Within r2SCAN, the (110) Sc₂Au₃Ag surface (P4mm) (thickness t = 9.9 Å) is found to have a work function of 4.16 eV.

Within MACE-MPA-0 (machine-learned potential), SrCa₂Zn₃ (P4/mmm) is found to have a shear modulus (Hill average) of 18.93 GPa, a Young's modulus (Hill average) of 46.04 GPa, an elastic constant C11 of 49.66 GPa, an elastic constant C12 of 15.86 GPa, an elastic constant C13 of 16.36 GPa and an elastic constant C33 of 46.56 GPa.

Within r2SCAN+SOC, a neutral Cu vacancy (site 2 of 2) in Ti2RhPtCu2Al2 (P-4m2) (32-atom cell) is found to have a density of states within about 0.4 eV of the Fermi level of 0.576 states/eV per atom.

the (110) Hf₃Zr₂CN₄ surface (I4/mmm) (thickness t = 6.8 Å) was studied in PBEsol, where its mean distance to the nearest neighbour equals 2.200 Å, its distance between the film's outermost nuclei equals 4.701 Å and its shortest distance between two atoms equals 2.114 Å.

Within r2SCAN+rVV10, Pb₂CdS₂Se (I4/mmm) is found to have a formation energy of -0.70 eV per atom.

SrCuGe (P63/mmc) was studied in r2SCAN, where its lattice constant a equals 4.169 Å, its lattice constant c equals 9.307 Å, its density equals 5.306 g/cm³, its mean distance to the nearest neighbour equals 2.721 Å and its shortest distance between two atoms equals 2.407 Å.

Within PET-OMat-S (machine-learned potential), VRh₂Pt (Ama2) (remark: without LO-TO splitting) is found to have a highest zone-center phonon of 241 cm⁻¹.

The (010) surface of Ga2Al2PSb3 (Cm) (6.3 Å film) was studied in HSE06, where its calculated smallest direct gap equals 0.730 eV.

Within HSE06, the point defect Sn(Sb) (site 2 of 2) in In₃GaP₂Sb₂ (P1) (substitution level 1/8) (remark: doubtful: it includes the strain energy of another functional's geometry) is found to have a substitution energy of 0.97 eV.

The point defect Hf(Ga)⁰ in Hf₄InGa (P4/mcc) (24-atom host supercell) was studied in r2SCAN, where its density of states within about 0.4 eV of the Fermi level equals 0.740 states/eV per atom.

Within LDA, the point defect Moᵢ⁰ in Ta₂Mo₄C₃ (C2/m) (27-atom supercell, elemental reference states) (remark: doubtful: it includes the strain energy of another functional's geometry) is found to have a formation energy of 6.53 eV.

Within PBEsol, HfTa6Mo2 (C2/m) is found to have a formation energy of -0.07 eV per atom.

Within DD-PBE0, the point defect C(N) (site 1 of 3) in InGa₆N₇ (R3) (substitution level 1/14) is found to have a calculated widest gap near the Fermi level of 1.209 eV, a net spin moment of the cell of 1 μB and a largest spin moment on one atom of 0.269 μB.

Within optPBE-vdW, Mg₃Y₃RhPd₂ (P6̄2m) is found to have a density of states within about 0.2 eV of the Fermi level of 0.727 states/eV per atom.

NbW₂Mo₄ (Fmmm) was studied in PBEsol, where its lowest optical phonon at the zone centre (negative if imaginary) equals 60.86 cm⁻¹.

The point defect Cr(Sn) in lanthanum stannate (Fd3̄m) (substitution level 1/8) was studied in DD-r2SCANH, where its calculated widest gap near the Fermi level equals 3.644 eV, its calculated gap between filled and empty levels equals 3.644 eV, its net spin moment of the cell equals 2 μB and its largest spin moment on one atom equals 1.881 μB. Experiment gives undoped La2Sn2O7 (pyrochlore, Fd-3m) a band gap of 4.3 eV.

The point defect Ni(Si) (site 2 of 3) in WGeSi (Fmm2) (substitution level 1/12) was studied in PBEsol (remark: doubtful: it relaxed to a cell whose proportions differ from the given one's by over 8%), where its density of states within about 0.4 eV of the Fermi level equals 0.317 states/eV per atom.

A neutral Ir vacancy in CaIr2SiGe (I4mm) (25-atom cell, from the pure elements) was studied in PET-OMat-S (machine-learned potential), where its formation energy equals 1.84 eV.

Within TM, the point defect Mg(Ga) in InGa₂As₂Sb (I4̄m2) (substitution level 1/10) (remark: doubtful) is found to have a net spin moment of the cell of 0.247 μB and a largest spin moment on one atom of 0.028 μB.

Within r2SCAN, WRuNi₂ (P4/mmm) is found to have a density of states within about 0.4 eV of the Fermi level of 0.715 states/eV per atom.

The point defect V(Sr)⁰ in Sr₂Au₃Zn₄Al (P4̄m2) (30-atom host supercell) was studied in r2SCAN+SOC, where its density of states within about 0.4 eV of the Fermi level equals 0.393 states/eV per atom.

Within HSE06, Si substituting for Al in Pb2AlTaO6 (R-3) (1 in 4) is found to have a calculated widest gap near the Fermi level of 3.728 eV and a calculated gap between filled and empty levels of 0.000 eV.

the (112̄0) Mg₂Au₄AgAl surface (R3̄m) (thickness t = 11.4 Å) was studied in WC, where its work function equals 4.35 eV.

Within PBEsol, the (001) Pt₈Te surface (I4/mmm) (thickness t = 7.9 Å) is found to have a density of states within about 0.2 eV of the Fermi level of 1.173 states/eV per atom.

Within r2SCAN, AlSiS₃ (P3̄1m) is found to have a hole mass (harmonic mean over directions) of 1.401 m_e.

A neutral C interstitial in In9Sn2Bi (P4/mmm) (24-atom cell, from the pure elements) was studied in r2SCAN+D3(BJ)-ATM (remark: doubtful: the cells may differ in a second way, such as a distortion that only some of them made, so their differences needn't come from the stated change), where its formation energy equals 2.67 eV.

Ag substituting for Ti in Ti2GaN (P63/mmc) (1 in 16) was studied in HSE03, where its density of states within about 0.4 eV of the Fermi level equals 0.315 states/eV per atom.

The point defect Au(W) in tungsten digermanide (I4/mmm) (substitution level 1/9) was studied in PBEsol, where its substitution energy equals 2.10 eV.

Within SevenNet-0 (machine-learned potential), Sr₂Cu₃O₅ (Cmmm) is found to have a formation energy of -1.52 eV per atom.

Within PBEsol, Pd₁₁PtAl₄ (Amm2) is found to have a density of 10.69 g/cm³, a mean distance to the nearest neighbour of 2.595 Å, a lattice constant a of 7.852 Å, a lattice constant b of 7.646 Å, a lattice constant c of 7.623 Å and a mean distance from Pt to its 12 nearest neighbours of 2.706 Å.

The point defect V(As)⁰ (site 3 of 4) in Al₃As₂Sb (Pm) (48-atom supercell, elemental reference states) was studied in r2SCAN, where its formation energy equals 4.48 eV.

Within LDA, the (112̄0) Sr₃SSe₂ surface (P3̄m1) (thickness t = 6.5 Å) (remark: doubtful: it includes the strain energy of another functional's geometry) is found to have a surface energy of 1.04 J/m².